Crystal  Space group  Case  Method  Separation of the indium–phosphorus neighbours most extended by the load when sheared to 0% strain [angstrom]  Separation of the indium–phosphorus neighbours most extended by the load when sheared to 1.4% strain [angstrom]  Separation of the indium–phosphorus neighbours most extended by the load when sheared to 3.5% strain [angstrom]  Separation of the indium–phosphorus neighbours most extended by the load when sheared to 7% strain [angstrom]  Separation of the indium–phosphorus neighbours most extended by the load when sheared to 10.5% strain [angstrom]  Separation of the indium–phosphorus neighbours most extended by the load when sheared to 14% strain [angstrom]
InP  F-43m  sheared along [110] on (001), cell otherwise free to relax  r2SCAN  2.558  2.563  2.572  2.589  2.607  2.627